At the r2SCAN level, Ta3AgAu (space group I4mm) shows a density of states within about 0.4 eV of the Fermi level of 0.563 states/eV per atom, a shear modulus (Hill average) of 71.84 GPa, a Young's modulus (Hill average) of 191.6 GPa, an energy of mixing from Ta3Ag2 and Ta3Au2 in the I4/mmm structure of -6.074 meV/atom, a Poisson's ratio (Hill average) of 0.334 and a longitudinal speed of sound in a polycrystal of 4.232 km/s.
According to r2SCANh, the neutral point defect Se_{Cu} (next to 1 Cu, 2 S, 2 Se and 2 Zr) in Cu2SSeTeZr (space group P-1) (calculated in a cell of 24 atoms) (remark: doubtful) has a net spin moment of the cell of 0.500 μB and a largest spin moment on one atom of 0.162 μB.
According to vdW-DF2, C4NbSi2W (space group P3m1) has a density of states within about 0.2 eV of the Fermi level of 0.369 states/eV per atom.
According to PBEsol, Be2SeTe3Zn2 (space group Pm) has a static dielectric constant of 9.8.
At the r2SCAN+SOC level, the neutral point defect Ga_{Ca} in CaGaPt (space group P-6m2) (36 atoms per supercell, pure elements as reference) (remark: doubtful: it includes the strain energy of another functional's geometry) shows a formation energy of 1.71 eV.
According to optB88-vdW, the (010) surface plane of N2STi2 (space group Cmc21) (11.8 Å thick layer) (remark: doubtful: it includes the strain energy of another functional's geometry) has a surface energy of 1.37 J/m2.
According to Stillinger-Weber (force field), Cd5S4Te (space group I-4m2) has a volume of 26.5 Å³/atom.
According to PBEsol, the neutral point defect Pb_{i} in PbPt5Si (space group P4/mmm) (28 atoms per supercell, pure elements as reference) has a formation energy of 4.04 eV.
At the BEEF-vdW level, Ag substituting for Zn in CaZnIn (space group P31m) (1 in 9) (remark: doubtful: it includes the strain energy of another functional's geometry) shows a substitution energy of 0.03 eV.
At the r2SCAN level, the point defect Ti_{W} in N3Ta2W (space group P3) (1/6 substitution) shows a substitution energy of -4.75 eV.
At the PBEsol level, Cs2PdI2Br4 (space group I4/mmm) shows a calculated widest gap near the Fermi level of 0.392 eV and a calculated gap between filled and empty levels of 0.392 eV.
At the HSE06 level, the (110) surface of Co3PdNi2 (space group P4/mmm) (5.3 Å film) shows a calculated band gap of 0.00 eV.
According to LDA, IrMo3RuW3 (space group R3) has a density of states within about 0.4 eV of the Fermi level of 1.025 states/eV per atom.
At the HSE06 level, Mg3O2S3SeTe2Zn5 (space group Pmm2) (remark: doubtful: it includes the strain energy of another functional's geometry) shows a formation energy of -1.10 eV/atom.
According to r2SCAN, K substituting for Ba in BaAl4 (space group I4/mmm) (20% K) has a lattice constant a of 4.526 Å, a lattice constant c of 11.43 Å, a mean distance from the doped site to its 16 nearest neighbours of 3.554 Å and a change in volume per atom of -0.593 %.
At the r2SCAN level, the point defect Cu_{V} in tetragonal lanthanum vanadate (space group I41/amd) (1/6 substitution) shows a substitution energy of 11.61 eV.
At the PBEsol+SOC level, CsEuS2 (space group R-3m) shows a density of states within about 0.2 eV of the Fermi level of 1.053 states/eV per atom, a largest spin moment on one atom of 6.161 μB and a largest orbital moment on one atom, in size of 0.849 μB.
According to HSE06, AgCr2O8Sc (space group I-4m2) has a calculated band gap of 2.02 eV.
According to PBEsol, Co2Cu3Pt4 (space group C2/m) has a net magnetic moment of 0.53 μB/atom.
At the r2SCAN level, RbScGeCl6 (space group P312) shows a lattice constant a of 6.738 Å, a lattice constant c of 7.185 Å, a density of 2.444 g/cm³, a mean distance to the nearest neighbour of 2.607 Å and a shortest distance between two atoms of 2.502 Å.
At the r2SCAN level, the (11-20) surface of Cd3STe2 (space group P3m1) (8.9 Å film) shows an electron affinity of 3.92 eV.
According to r2SCAN+D3(BJ)-ATM, the (100) surface plane of CdMg2O4Zn (space group I-42m) (7.1 Å thick layer) has an electron affinity of 6.02 eV.
According to r2SCAN+SOC, the (001) surface plane of AuCZr2 (space group Cmcm) (4.7 Å thick layer) has a density of states within about 0.2 eV of the Fermi level of 0.635 states/eV per atom.
According to BEEF-vdW, a neutral N-on-C antisite in Ti3HfCN3 (space group Pm-3m) (32-atom cell) has a density of states within about 0.4 eV of the Fermi level of 0.404 states/eV per atom.